First-principles data

rutile TiO2 supercell (8 formula units) with 1 Sn substituting for Ti, (001)-oriented film under 0% biaxial strain, space group C2/m, axes of the ideal rutile cell with a ≤ b, single domain, 0 K, constant strain
functional: LDA
remark: the same calculation in r2SCAN+rVV10 missed its lab check; undoped rutile TiO2 comes out much too soft
permittivity between fields of ±1 MV/cm (normal to the film): 164
polarization induced by 1 MV/cm (normal to the film): 14.41 μC/cm²
energy density stored at 1 MV/cm (normal to the film): 6.61 J/cm³

perovskite SrTiO3/BaZrO3 (001) superlattice, 2 and 2 cation planes in turn, stress-free, space group Pc, pseudocubic axes a ≤ b, single domain at 0 K and fixed strain
functional: r2SCAN+rVV10 with PBEsol's Born charges and ε∞
remark: this method missed its lab check; the cell is polar, so this may be a frozen ferroelectric's response; omits the quantum motion that keeps real SrTiO3 non-polar
permittivity between fields of ±1 MV/cm (normal to the layers): 48.6
polarization induced by 1 MV/cm (normal to the layers, in the stiffer sense): 4.18 μC/cm²
energy density stored at 1 MV/cm (normal to the layers, in the stiffer sense): 2.07 J/cm³
polarization induced by 1 MV/cm (normal to the layers, in the softer sense): 4.25 μC/cm²
energy density stored at 1 MV/cm (normal to the layers, in the softer sense): 2.11 J/cm³

RbTaO3 with the perovskite structure, stress-free, space group Amm2, pseudocubic axes a ≤ b ≤ c, single domain at 0 K and fixed strain
functional: r2SCAN+rVV10 with PBEsol's Born charges and ε∞
remark: this method missed its lab check; functionals disagree on whether it's polar; the cell is polar, so this may be a frozen ferroelectric's response; one mode may be slightly unstable; the soft mode is very sensitive to the pseudopotentials
permittivity between fields of ±1 MV/cm (along a): 177
polarization induced by 1 MV/cm (along a): 15.63 μC/cm²
energy density stored at 1 MV/cm (along a): 4.09 J/cm³

Ca-substituted perovskite SrHfO3 (2 Ca on Sr sites per 8 formula units), single-domain crystal at 0 K modeled by one zero-stress SQS, strain held fixed, space group P21/m, pseudocubic lattice constants a ≤ b ≤ c
functional: r2SCAN+rVV10 with PBEsol's Born charges and ε∞
remark: not checked against measurements
permittivity between fields of ±1 MV/cm (along b): 29.9
polarization induced by 1 MV/cm (along b): 2.56 μC/cm²
energy density stored at 1 MV/cm (along b): 1.28 J/cm³

RP Ca4Ti3O10, stress-free, space group P21/c, the ideal Ruddlesden-Popper cell's axes a ≤ b, single domain at 0 K and fixed strain
functional: r2SCAN+rVV10 with PBEsol's Born charges and ε∞
remark: this method missed its lab check; the Ruddlesden-Popper cell can't hold tilts that may lower it
permittivity between fields of ±1 MV/cm (along b): 123
polarization induced by 1 MV/cm (along b): 10.80 μC/cm²
energy density stored at 1 MV/cm (along b): 4.78 J/cm³

anatase TiO2 with 3 Ti replaced by Si in a supercell of 8 formula units, single SQS, zero stress, space group P2, ideal anatase axes with a ≤ b, single domain at 0 K and constant strain
functional: r2SCAN+rVV10 with PBEsol's Born charges and ε∞
remark: this method missed its lab check
permittivity between fields of ±1 MV/cm (along b): 26.6
polarization induced by 1 MV/cm (along b): 2.26 μC/cm²
energy density stored at 1 MV/cm (along b): 1.13 J/cm³

RP Ca3Ti2O7, (001) film at +2% biaxial strain, space group Cmc21, the ideal Ruddlesden-Popper cell's axes a ≤ b, single domain at 0 K and fixed strain
functional: r2SCAN+rVV10 with PBEsol's Born charges and ε∞
remark: this method missed its lab check; the cell is polar, so this may be a frozen ferroelectric's response
permittivity between fields of ±1 MV/cm (normal to the film): 22.7
polarization induced by 1 MV/cm (normal to the film): 1.92 μC/cm²
energy density stored at 1 MV/cm (normal to the film): 0.96 J/cm³

anatase TiO2 with 2 La for Ti and 1 O vacancy in 24 formula units, lowest arrangement found, stress-free, space group Pmm2, the ideal anatase cell's axes a ≤ b, single domain at 0 K and fixed strain
functional: LDA
remark: the same calculation in r2SCAN+rVV10 missed its lab check; the anatase cell is partly reconstructed; the cell is polar, so this may be a frozen ferroelectric's response
permittivity between fields of ±1 MV/cm (along a): 53.7
polarization induced by 1 MV/cm (along a): 4.66 μC/cm²
energy density stored at 1 MV/cm (along a): 2.33 J/cm³

perovskite CaTiO3, (001) film at -1% biaxial strain, space group P21/m, pseudocubic axes a ≤ b, single domain at 0 K and fixed strain
functional: LDA
remark: the same calculation in r2SCAN+rVV10 missed its lab check; functionals disagree on whether it's polar; r2SCAN+rVV10 overestimates undoped CaTiO3's permittivity
permittivity between fields of ±1 MV/cm (normal to the film): 191
polarization induced by 1 MV/cm (normal to the film): 16.86 μC/cm²
energy density stored at 1 MV/cm (normal to the film): 5.62 J/cm³

TiO2 in its rutile form, (001) film strained 25% of the way to the lattice of MoO2, space group I212121, the ideal rutile cell's axes a ≤ b, single domain at 0 K and fixed strain
functional: LDA
remark: the same calculation in r2SCAN+rVV10 missed its lab check; its symmetry isn't settled; undoped rutile TiO2 comes out much too soft
permittivity between fields of ±1 MV/cm (normal to the film): 357
polarization induced by 1 MV/cm (normal to the film): 31.53 μC/cm²
energy density stored at 1 MV/cm (normal to the film): 12.27 J/cm³

TiO2 (anatase, 16 f.u.) with 2 of the Ti sites occupied by Y and 1 of the O sites vacant, space group P1, lowest-energy configuration sampled, fully relaxed at zero pressure, a ≤ b in the parent anatase frame, single domain, strain held fixed, 0 K
functional: r2SCAN+rVV10 with PBEsol's Born charges and ε∞
remark: this method missed its lab check; the anatase cell is probably only metastable; functionals disagree on whether it's polar; seems to include a switch that may be irreversible; the cell is polar, so this may be a frozen ferroelectric's response
permittivity between fields of ±1 MV/cm (along a): 73.6
polarization induced by 1 MV/cm (along a, in the stiffer sense): 4.23 μC/cm²
energy density stored at 1 MV/cm (along a, in the stiffer sense): 2.07 J/cm³
polarization induced by 1 MV/cm (along a, in the softer sense): 8.62 μC/cm²
energy density stored at 1 MV/cm (along a, in the softer sense): 2.29 J/cm³

rs-MgO (16-f.u. supercell, 2 Mg replaced with Be), one quasi-random cell, (001) film at +1% biaxial strain, space group P1, pseudocubic axes a ≤ b, single domain at 0 K and fixed strain
functional: LDA
remark: not checked against measurements; r2SCAN+rVV10 misses the rise in permittivity seen in real (Be,Mg)O films
permittivity between fields of ±1 MV/cm (normal to the film): 8.97
polarization induced by 1 MV/cm (normal to the film, in the stiffer sense): 0.70 μC/cm²
energy density stored at 1 MV/cm (normal to the film, in the stiffer sense): 0.35 J/cm³

Ca-substituted perovskite SrTiO3 (4 Ca on Sr sites per 8 formula units), one quasi-random cell, (001) film at +3% biaxial strain, space group Pm, pseudocubic axes a ≤ b, single domain at 0 K and fixed strain
functional: PBEsol
remark: the same calculation in r2SCAN+rVV10 missed its lab check; the perovskite cell's tilts and polarity may come from its cation order; for one orientation of the dopants; the cell is polar, so this may be a frozen ferroelectric's response; omits the quantum motion that keeps real SrTiO3 non-polar
permittivity between fields of ±1 MV/cm (normal to the film): 47.1
polarization induced by 1 MV/cm (normal to the film): 4.08 μC/cm²
energy density stored at 1 MV/cm (normal to the film): 2.04 J/cm³

anatase TiO2 with 2 Ti replaced by Si in a supercell of 8 formula units, model: one quasi-random cell, geometry: stress-free, space group: C2/m, axes: ideal anatase with a ≤ b, single domain, 0 K, fixed strain
functional: LDA
remark: the same calculation in r2SCAN+rVV10 missed its lab check
permittivity between fields of ±1 MV/cm (along b): 31.0
polarization induced by 1 MV/cm (along b): 2.66 μC/cm²
energy density stored at 1 MV/cm (along b): 1.33 J/cm³

TiO2 (anatase, 8 f.u.) with 2 of the Ti sites occupied by Al and 1 of the O sites vacant, lowest arrangement found, (001) film at -2% biaxial strain, space group P-1, the ideal anatase cell's axes a ≤ b, single domain at 0 K and fixed strain
functional: PBEsol
remark: the same calculation in r2SCAN+rVV10 missed its lab check; the anatase cell is partly reconstructed; functionals give different forms of the anatase cell; its symmetry isn't settled
permittivity between fields of ±1 MV/cm (normal to the film): 19.1
polarization induced by 1 MV/cm (normal to the film): 1.60 μC/cm²
energy density stored at 1 MV/cm (normal to the film): 0.79 J/cm³

rutile TiO2, (101) film at 0% biaxial strain, space group I212121, the ideal rutile cell's axes, single domain at 0 K and fixed strain
functional: PBEsol
remark: the same calculation in r2SCAN+rVV10 missed its lab check; its symmetry isn't settled; undoped rutile TiO2 comes out much too soft
permittivity between fields of ±1 MV/cm (normal to the film): 366
polarization induced by 1 MV/cm (normal to the film, in the stiffer sense): 32.21 μC/cm²
energy density stored at 1 MV/cm (normal to the film, in the stiffer sense): 10.58 J/cm³

TiO2 (anatase, 12 f.u.) with 1 of the Ti sites occupied by Pb and 1 of the O sites vacant, space group P1, lowest-energy configuration sampled, fully relaxed at zero pressure, a ≤ b in the parent anatase frame, single domain, strain held fixed, 0 K
functional: PBEsol
remark: the same calculation in r2SCAN+rVV10 missed its lab check; the anatase cell is partly reconstructed
permittivity between fields of ±1 MV/cm (along b): 46.5
polarization induced by 1 MV/cm (along b, in the stiffer sense): 3.92 μC/cm²
energy density stored at 1 MV/cm (along b, in the stiffer sense): 1.93 J/cm³
polarization induced by 1 MV/cm (along b, in the softer sense): 4.13 μC/cm²
energy density stored at 1 MV/cm (along b, in the softer sense): 2.07 J/cm³

anatase TiO2 supercell of 8 formula units with 1 Mg and 1 W substituting for Ti, lowest in energy of the arrangements tried, relaxed to σ_ij = 0, P-42m space group, ideal anatase frame with a ≤ b, one domain, fixed-strain response at 0 K
functional: r2SCAN+rVV10 with PBEsol's Born charges and ε∞
remark: this method missed its lab check
permittivity between fields of ±1 MV/cm (along b): 47.1
polarization induced by 1 MV/cm (along b): 4.08 μC/cm²
energy density stored at 1 MV/cm (along b): 2.02 J/cm³

anatase TiO2 with 1 Zr for Ti in 8 formula units, (001) film at -2% biaxial strain, space group P2, the ideal anatase cell's axes a ≤ b, single domain at 0 K and fixed strain
functional: PBEsol
remark: the same calculation in r2SCAN+rVV10 missed its lab check; its symmetry isn't settled
permittivity between fields of ±1 MV/cm (normal to the film): 27.3
polarization induced by 1 MV/cm (normal to the film): 2.33 μC/cm²
energy density stored at 1 MV/cm (normal to the film): 1.16 J/cm³

anatase TiO2 supercell of 8 formula units with 2 Al and 2 Ta substituting for Ti, space group C222, lowest-energy configuration sampled, fully relaxed at zero pressure, a ≤ b in the parent anatase frame, single domain, strain held fixed, 0 K
functional: PBEsol
remark: the same calculation in r2SCAN+rVV10 missed its lab check
permittivity between fields of ±1 MV/cm (along b): 33.1
polarization induced by 1 MV/cm (along b): 2.84 μC/cm²
energy density stored at 1 MV/cm (along b): 1.41 J/cm³

Zr-substituted perovskite BaTiO3 (3 Zr on Ti sites per 8 formula units), one quasi-random cell, stress-free, space group Cm, pseudocubic axes a ≤ b ≤ c, single domain at 0 K and fixed strain
functional: LDA
remark: the same calculation in r2SCAN+rVV10 missed its lab check; the cell is polar, so this may be a frozen ferroelectric's response
permittivity between fields of ±1 MV/cm (along a): 61.9
polarization induced by 1 MV/cm (along a, in the stiffer sense): 5.11 μC/cm²
energy density stored at 1 MV/cm (along a, in the stiffer sense): 2.49 J/cm³
polarization induced by 1 MV/cm (along a, in the softer sense): 5.68 μC/cm²
energy density stored at 1 MV/cm (along a, in the softer sense): 2.87 J/cm³

rutile TiO2 supercell (8 formula units) with 1 Si substituting for Ti, (110)-oriented film under 0% biaxial strain, space group C2/m, axes of the ideal rutile cell with a ≤ b, single domain, 0 K, constant strain
functional: PBEsol
remark: the same calculation in r2SCAN+rVV10 missed its lab check; for one orientation of the dopants; undoped rutile TiO2 comes out much too soft
permittivity between fields of ±1 MV/cm (normal to the film): 76.7
polarization induced by 1 MV/cm (normal to the film): 6.70 μC/cm²
energy density stored at 1 MV/cm (normal to the film): 3.32 J/cm³

(Sr, H) co-doped rutile TiO2 (1 Ti-site Sr and 2 interstitial H in 8 f.u.), lowest-energy ordering found, stress-free Cm structure, ideal rutile setting with a ≤ b, clamped single-domain response at 0 K
functional: PBEsol
remark: the same calculation in r2SCAN+rVV10 missed its lab check; the rutile cell is partly reconstructed; functionals disagree on how polar it is; undoped rutile TiO2 comes out much too soft
permittivity between fields of ±1 MV/cm (along b): 42.6
polarization induced by 1 MV/cm (along b, in the stiffer sense): 3.57 μC/cm²
energy density stored at 1 MV/cm (along b, in the stiffer sense): 1.76 J/cm³
polarization induced by 1 MV/cm (along b, in the softer sense): 3.80 μC/cm²
energy density stored at 1 MV/cm (along b, in the softer sense): 1.91 J/cm³

TiO2 (anatase, 8 f.u.) with 1 of the Ti sites occupied by Sr and 1 of the O sites vacant, space group P1, lowest-energy configuration sampled, fully relaxed at zero pressure, a ≤ b in the parent anatase frame, single domain, strain held fixed, 0 K
functional: LDA
remark: the same calculation in r2SCAN+rVV10 missed its lab check; the anatase cell is probably only metastable; the anatase cell is partly reconstructed
permittivity between fields of ±1 MV/cm (along a): 29.8
polarization induced by 1 MV/cm (along a, in the stiffer sense): 2.46 μC/cm²
energy density stored at 1 MV/cm (along a, in the stiffer sense): 1.22 J/cm³
polarization induced by 1 MV/cm (along a, in the softer sense): 2.63 μC/cm²
energy density stored at 1 MV/cm (along a, in the softer sense): 1.33 J/cm³